* orthorhombic Sc₂Co₂MnRuGe₄ in C222: r²SCAN (remark: not the ground state; without LO-TO splitting) highest optical phonon frequency at Γ 326 cm-1